{"formula": "trigonal Cd4TeSSe2", "sg": "P3m1", "case": "superlattice period 3 + 3", "xc": "DFT-PBEsol", "volume [Å³/atom]": 28.8}